Simulation summary

Calculations on OsFe2NiB4 (Pm, #6) with MS2 yield a net magnetic moment of 0.36 μB per atom.